formula & space group & system & functional & result & measured \\
\hline
Na$_2$AgAs & Pnma, #62 & - & r2SCAN+rVV10 & volumetric mass density 4.21 g/cc; E$_{compound}$ − E$_{competing}$ phases 45 meV atom⁻¹; atomisation energy per atom 2.53 eV atom⁻¹ & - \\
Ca4Mg2Sb2S3 & P-3m1 & - & r2SCAN+rVV10 & volumetric mass density 3.28 g/cc; E$_{compound}$ − E$_{competing}$ phases 98 meV atom⁻¹; atomisation energy per atom 4.14 eV atom⁻¹ & - \\
K2Ag & P63/mmc & - & r2SCAN+rVV10 & volumetric mass density 2.04 g/cc; E$_{compound}$ − E$_{competing}$ phases 209 meV atom⁻¹; atomisation energy per atom 1.46 eV atom⁻¹; density of states at the Fermi energy 0.52 per eV per atom & - \\
uranyl sulfate & P$\bar{1}$, #2 & - & r2SCAN+rVV10 & volumetric mass density 5.32 g/cc; E$_{compound}$ − E$_{competing}$ phases 20 meV atom⁻¹; atomisation energy per atom 5.63 eV atom⁻¹ & UO2(SO4) (phase not stated): density = 5.24 g/cm³ \\
tungsten dioxide & P2$_1$/c, #14 & - & r2SCAN+U & volumetric mass density 9.97 g/cc; E$_{compound}$ − E$_{competing}$ phases 153 meV atom⁻¹ & density = 11.05 g/cm³ \\
tantalum hemicarbide & P6$_3$mc, #186 & - & r2SCAN meta-GGA & volumetric mass density 14.97 g/cc; E$_{compound}$ − E$_{competing}$ phases 29 meV atom⁻¹; atomisation energy per atom 8.51 eV atom⁻¹; density of states at the Fermi energy 0.24 per eV per atom & Ta2C (P-3m1): density = 15.1 g/cm³ (298 K); Ta2C (hexagonal): cohesive energy = 8.58 eV per atom (atomization energy from thermochemical data at 298 K) \\
Cs$_3$Sc$_8$Zr$_4$O$_8$N$_8$ & R$\bar{3}$m, #166 & - & r2SCAN+rVV10 & volumetric mass density 5.15 g/cc; E$_{compound}$ − E$_{competing}$ phases 43 meV atom⁻¹; atomisation energy per atom 6.56 eV atom⁻¹; density of states at the Fermi energy 0.13 per eV per atom & - \\
Pb26SiS27 & R3m & - & r2SCAN+rVV10 & volumetric mass density 7.37 g/cc; E$_{compound}$ − E$_{competing}$ phases 31 meV atom⁻¹; atomisation energy per atom 3.74 eV atom⁻¹ & - \\
NaZr$_8$Al$_2$Sn$_4$N$_4$ & Pm, #6 & - & r2SCAN meta-GGA & volumetric mass density 5.97 g/cc; E$_{compound}$ − E$_{competing}$ phases 130 meV atom⁻¹; atomisation energy per atom 5.53 eV atom⁻¹; density of states at the Fermi energy 0.29 per eV per atom & - \\
RaSi5PN9 & Cm & - & r2SCAN meta-GGA & volumetric mass density 4.58 g/cc; E$_{compound}$ − E$_{competing}$ phases 22 meV atom⁻¹; atomisation energy per atom 5.68 eV atom⁻¹ & - \\
Sc$_2$HfO$_5$ & P$\bar{1}$, #2 & - & r2SCAN meta-GGA & volumetric mass density 6.24 g/cc; E$_{compound}$ − E$_{competing}$ phases 26 meV atom⁻¹; atomisation energy per atom 7.39 eV atom⁻¹ & - \\
Ba$_4$MnRh$_4$Cu & P2/m, #10 & - & r2SCAN meta-GGA & volumetric mass density 5.60 g/cc; E$_{compound}$ − E$_{competing}$ phases 34 meV atom⁻¹; atomisation energy per atom 3.93 eV atom⁻¹; density of states at the Fermi energy 0.63 per eV per atom & - \\
GdYGaHf$_3$N$_3$ & C2/m, #12 & - & r2SCAN meta-GGA & volumetric mass density 10.44 g/cc; atomisation energy per atom 6.40 eV atom⁻¹; density of states at the Fermi energy 0.299 per eV per atom & - \\
VSb2I2 & R-3m & - & r2SCAN+rVV10 & volumetric mass density 5.35 g/cc; E$_{compound}$ − E$_{competing}$ phases 36 meV atom⁻¹; atomisation energy per atom 3.16 eV atom⁻¹ & - \\
HfTiMo & P3m1, #156 & - & r2SCAN meta-GGA & volumetric mass density 9.99 g/cc; E$_{compound}$ − E$_{competing}$ phases 85 meV atom⁻¹; atomisation energy per atom 5.57 eV atom⁻¹; density of states at the Fermi energy 0.86 per eV per atom & - \\
NbMn$_6$RuAs$_2$ & P4mm, #99 & - & r2SCAN meta-GGA & volumetric mass density 7.55 g/cc; E$_{compound}$ − E$_{competing}$ phases 40 meV atom⁻¹; atomisation energy per atom 4.07 eV atom⁻¹; density of states at the Fermi energy 0.56 per eV per atom & - \\
TlGa$_5$(OH)$_6$F$_{12}$ & P$\bar{1}$, #2 & - & r2SCAN meta-GGA & volumetric mass density 4.83 g/cc; E$_{compound}$ − E$_{competing}$ phases 33 meV atom⁻¹; atomisation energy per atom 4.02 eV atom⁻¹ & - \\
LiThCu$_4$ & P6$_3$mc, #186 & - & r2SCAN meta-GGA & volumetric mass density 8.77 g/cc; E$_{compound}$ − E$_{competing}$ phases -12 meV atom⁻¹; atomisation energy per atom 3.99 eV atom⁻¹; density of states at the Fermi energy 0.53 per eV per atom & - \\
RhPt$_2$ & Cmcm, #63 & - & r2SCAN+rVV10 & volumetric mass density 18.57 g/cc; E$_{compound}$ − E$_{competing}$ phases 4 meV atom⁻¹; atomisation energy per atom 6.04 eV atom⁻¹; density of states at the Fermi energy 1.41 per eV per atom & - \\
CsMoTcO$_7$ & Cmc2$_1$, #36 & - & r2SCAN+U+rVV10 & volumetric mass density 4.72 g/cc; E$_{compound}$ − E$_{competing}$ phases 27 meV atom⁻¹ & - \\
NaGdGe$_{38}$Se$_8$S$_{32}$ & P$\bar{1}$, #2 & - & r2SCAN meta-GGA & volumetric mass density 4.37 g/cc; E$_{compound}$ − E$_{competing}$ phases 139 meV atom⁻¹; atomisation energy per atom 3.58 eV atom⁻¹ & - \\
Ag$_{20}$Bi$_3$TcF$_{32}$ & I$\bar{4}$, #82 & - & r2SCAN meta-GGA & volumetric mass density 7.42 g/cc; E$_{compound}$ − E$_{competing}$ phases 44 meV atom⁻¹; atomisation energy per atom 3.30 eV atom⁻¹ & - \\
Mo$_3$Ge$_2$Si$_4$ & I4/mmm, #139 & - & r2SCAN meta-GGA & volumetric mass density 7.23 g/cc; E$_{compound}$ − E$_{competing}$ phases 30 meV atom⁻¹; atomisation energy per atom 5.15 eV atom⁻¹; density of states at the Fermi energy 0.07 per eV per atom & - \\
NiPd$_4$InAs & P4/mmm, #123 & - & r2SCAN meta-GGA & volumetric mass density 10.25 g/cc; E$_{compound}$ − E$_{competing}$ phases 73 meV atom⁻¹; atomisation energy per atom 4.16 eV atom⁻¹; density of states at the Fermi energy 0.17 per eV per atom & - \\
Nd$_6$Y$_6$B$_5$I$_{49}$ & C2, #5 & - & r2SCAN meta-GGA & volumetric mass density 4.02 g/cc; E$_{compound}$ − E$_{competing}$ phases 14 meV atom⁻¹ & - \\
Sr$_2$LaIr$_8$Ge$_6$Si$_2$Bi & P4/mmm, #123 & - & r2SCAN meta-GGA & volumetric mass density 11.50 g/cc; E$_{compound}$ − E$_{competing}$ phases 75 meV atom⁻¹; atomisation energy per atom 5.62 eV atom⁻¹; density of states at the Fermi energy 0.31 per eV per atom & - \\
Nb$_2$ZnGa$_5$ & P$\bar{4}$m2, #115 & spin-paired calculation & r2SCAN meta-GGA & volumetric mass density 7.97 g/cc; atomisation energy per atom 3.91 eV atom⁻¹; density of states at the Fermi energy 0.245 per eV per atom & - \\
Rb2ZnMn2Se4 & Ibam & - & r2SCAN meta-GGA & volumetric mass density 4.44 g/cc; E$_{compound}$ − E$_{competing}$ phases -2 meV atom⁻¹; atomisation energy per atom 3.34 eV atom⁻¹ & - \\
Li$_9$RhPt$_6$Al$_{20}$ & C2/m, #12 & - & BEEF-vdW & volumetric mass density 6.00 g/cc; E$_{compound}$ − E$_{competing}$ phases 8 meV atom⁻¹; density of states at the Fermi energy 0.15 per eV per atom & - \\
Mo$_7$Si$_{15}$BAsO$_{48}$ & P1, #1 & - & r2SCAN+U & volumetric mass density 3.74 g/cc & - \\
Pt$_2$Sc$_2$O$_7$ & C2/c, #15 & - & r2SCAN meta-GGA & volumetric mass density 7.24 g/cc; E$_{compound}$ − E$_{competing}$ phases 96 meV atom⁻¹; atomisation energy per atom 5.63 eV atom⁻¹ & - \\
Al$_4$SiO$_8$ & C2/m, #12 & - & r2SCAN meta-GGA & volumetric mass density 3.55 g/cc; E$_{compound}$ − E$_{competing}$ phases 61 meV atom⁻¹; atomisation energy per atom 6.40 eV atom⁻¹ & Al4SiO8 (2:1 mullite, Pbam): density = 3.125 g/cm³ (298 K, X-ray diffraction) \\